| Crystal | Symmetry | Case | Method | Result |
|---|---|---|---|---|
| ZrB2 | P6/mmm | added Ru atom, having taken the site of one B, which it pushed off | DFT (r2SCAN) | magnetic moment on the Ru atom 0 μB; relaxation volume 28.3 Å3; shortest Ru-B interatomic distance 2.03 Å; shortest Ru-Zr interatomic distance 2.63 Å |
| wolfram | Im-3m, No. 229 | ruthenium as a solute on the (110) face, stepped (5 4 -1) surface without reconstruction, 11.6 Å terraces, step edges parallel to [1-11] and decorated with Ru adatoms 8.2 Å apart | RPBE on rescaled PBEsol geometries | magnetic moment on the Ru atom 0.0 μB |